Calculated properties

Q: What does r2SCAN meta-GGA give for Cu5GaAl2 (I4/mmm)?
A: The optical absorption per unit volume of a small spherical particle in water between 400 and 700 nm is 14 μm²/μm³ and the optical absorption per unit volume of a small spherical particle in water between 700 and 1350 nm is 4.9 μm²/μm³.

Q: What does r2SCAN meta-GGA give for K<sub>2</sub>SbClF<sub>6</sub> (#1)?
A: The VB1–VB2 splitting is 0.12 eV.

Q: What does r2SCAN meta-GGA give for Mg<sub>5</sub>Pd<sub>3</sub> (#140)?
A: The perceptual lightness L* is 87, the color coordinate a* is 0.00, the CIELAB b* is 12 and the chroma in the CIE L*a*b* colour space is 12.

Task: estimate the HSE06 hybrid DFT result for BaZn(SO4)2 (P-3).
Answer: calculated minimum direct band gap 7.66 eV and calculated E<sub>gap</sub> with SO coupling 7.35 eV

Q: What does r2SCAN meta-GGA give for VAuAl (#129)?
A: The shear modulus is 52.7 GPa, the Young's modulus is 138 GPa, the Poisson's coefficient ν is 0.31, the calculated density is 9.92 g cm⁻³, the bulk modulus is 119 GPa and the universal anisotropy index A^U is 0.75.

Task: estimate the r2SCAN meta-GGA result for YNbB<sub>4</sub> (#191).
Answer: optical absorption per unit volume of a small spherical particle in water between 400 and 700 nm 14 μm²/μm³ and optical absorption per unit volume of a small spherical particle in water between 700 and 1350 nm 4.9 μm²/μm³

Q: What does r²SCAN+U give for Co2P5O16 (P2/c)?
A: The average Bader volume of Co is 6.9 Å3, the average Bader volume of P is 2.8 Å3 and the average Bader volume of O is 15.0 Å3.

Task: estimate the r2SCAN meta-GGA result for CaLa<sub>3</sub>Pt<sub>3</sub> (#148).
Answer: wavelength of the dip in reflectivity 520 nm and reflectivity at the dip wavelength 28 %

Task: estimate the r2SCAN meta-GGA result for Zr<sub>2</sub>S<sub>3</sub> (#11).
Answer: cell volume per atom 21 A^3/atom

Q: What does r2SCAN meta-GGA give for Ca<sub>2</sub>PdGe<sub>3</sub> (#69)?
A: The reflectance (λ = 450 nm) is 43 %, the reflectance (λ = 550 nm) is 44 %, the reflectance (λ = 633 nm) is 41 % and the reflectance (λ = 650 nm) is 41 %.

Task: estimate the r2SCAN meta-GGA result for C14 NdRe<sub>2</sub>.
Answer: shortest Re–Re distance 2.70 Å and Nd–Re nearest-neighbor distance 3.19 Å

Task: estimate the r2SCAN meta-GGA result for the 121Sb Mössbauer spectrum of NaBa3SbO6 (R-3c).
Answer: isomeric shift of Sb referred to InSb 7.44 mm/s, Sb quadrupole coupling constant 0.25 mm/s, electric field gradient V<sub>zz</sub> at Sb -0.57 ×10²¹ V/m² and electric field gradient asymmetry η at the antimony nucleus 0.00